Simulation summary

We ran r2SCAN on ZnTeO4 (C2/c) and found that its formation energy is -1.17 eV/atom.

When Li2ScGaBr6 (R3) is calculated with r²SCAN+rVV10 shifted to the HSE06 gap, the refractive index at 589 nm (across c) is 2.13 and the refractive index at 589 nm (along c) is 2.14.

We ran r2SCAN on LaBS3 (P2_1/m) and found that its formation energy is -1.49 eV/atom.

We ran r²SCAN+rVV10 on BGSe (BaGa4Se7) (Pmn2_1) and found that its band centre from the valence band top (filled shells, Se 4p) is -2.22 eV.

When Rh2MgYSi2 (P-3m1) is calculated with r2SCAN, the absorption of a small sphere in water (400 to 700 nm) is 21 μm²/μm³ and the absorption of a small sphere in water (700 to 1350 nm) is 8.6 μm²/μm³.

We ran r2SCAN on ZnAg6La2 (P-3m1) and found that its electrons per atom (filled shells, La 5d) is 2.4, its band centre from the Fermi level (filled shells, La 5d) is -2.13 eV, its electrons per atom (filled shells, La 4f) is 0.1, its band centre from the Fermi level (filled shells, La 4f) is -2.07 eV, its electrons per atom (filled shells, Ag 4d) is 9.8 and its band centre from the Fermi level (filled shells, Ag 4d) is -5.02 eV.

When Ba2GaSb2 (Ibam) is calculated with r²SCAN+rVV10, the resistivity times mean free path along worst axis is 104 ×10⁻¹⁶ Ω m².

When Al8Cr4Ce (I4/mmm) is calculated with r2SCAN, the plasma frequency is 1.79 eV, the rms Fermi velocity is 2.58 ×10⁵ m/s, the resistivity times mean free path is 42.9 ×10⁻¹⁶ Ω m², the lowest plasma frequency is 1.49 eV, the highest plasma frequency is 1.93 eV and the resistivity times mean free path along best axis is 37.1 ×10⁻¹⁶ Ω m².

We ran r2SCAN on AuPtPdFe (P4mm) and found that its states at Fermi level with spin-orbit coupling is 0.48 per eV per atom.

When ScPd7 (Fm-3m) is calculated with r2SCAN, the interband ε2 (0.5 eV) is 103, the interband ε2 (0.75 eV) is 73, the interband ε2 (1 eV) is 50, the interband ε2 (1.25 eV) is 27, the interband ε2 (1.5 eV) is 20 and the interband ε2 (2 eV) is 16.

We ran r²SCAN+rVV10 shifted to the HSE06 gap on UO2I (Cmcm) and found that its calculated onset above band gap is 0.50 eV, its onset of direct absorption at 10 per μm is 2.44 eV, its direct absorption at 589 nm is 0.58 per μm and its efficiency of an ideal solar cell 0.5 μm thick by direct absorption is 16.1 %.

We ran r2SCAN on V3ScBa2O11 (P2_1/c) and found that its nearest neighbours (V–O) is 1.65 Å, its nearest neighbours (Sc–O) is 1.97 Å and its nearest neighbours (Ba–O) is 2.68 Å.

We ran r²SCAN+rVV10 on Bi2Ca2Ba2Se (I4/mmm) and found that its electron effective mass is 0.27 m_e.

We ran r2SCAN on PtNi6Ca3B2 (R-3m) and found that its states at Fermi level with spin-orbit coupling is 0.17 per eV per atom and its cohesive energy with spin-orbit coupling is 4.74 eV/atom.

When IrTi2Te6 (C2/m) is calculated with r²SCAN+rVV10, the interband ε2 (3 eV) is 13 and the interband ε2 (5 eV) is 6.2.

When Au3Ag2Mg2 (C2/m) is calculated with r2SCAN, the electrons per atom (filled shells, Ag 4d) is 9.9, the band centre from the Fermi level (filled shells, Ag 4d) is -5.05 eV, the electrons per atom (filled shells, Au 5d) is 9.8 and the band centre from the Fermi level (filled shells, Au 5d) is -4.76 eV.

When PTO (PbTiO3) (C2/c) is calculated with r2SCAN, the electron effective mass is 2.00 m_e.

We ran r2SCAN on W4Al11 (P-1) and found that its colour CIELAB (L*) is 74, its colour CIELAB (a*) is 0.00, its colour CIELAB (b*) is 0.00 and its colour CIELAB (C*) is 0.00.

We ran HSE06 on InBa2P2 (Cmc2_1) and found that its calculated band gap with spin-orbit coupling is 0.00 eV.

We ran r2SCAN on Tl3SeO4F (P-43m) and found that its electron effective mass is 0.36 m_e.

We ran r2SCAN on Cs2NaMnC6N6 (P2_1/c) and found that its nearest neighbours (C–N) is 1.16 Å, its nearest neighbours (Mn–C) is 1.96 Å, its nearest neighbours (Na–N) is 2.45 Å and its nearest neighbours (Cs–N) is 3.27 Å.

When MgNa2S2 (Ibam) is calculated with r2SCAN, the electron mass (along c) is 0.29 m_e, the electron mass (along a) is 0.30 m_e and the electron mass (along b) is 0.34 m_e.

When Ta3V8Al (P3m1) is calculated with r2SCAN, the resistivity times mean free path along worst axis is 36.3 ×10⁻¹⁶ Ω m².

When Zn16NiY2 (R3m) is calculated with r2SCAN, the states at the Fermi level per eV per atom of its element (Y 4d) is 1.02, the states at the Fermi level per eV per atom of its element (Ni 3d) is 0.68 and the states at the Fermi level per eV per atom of its element (Zn 3d) is 0.009.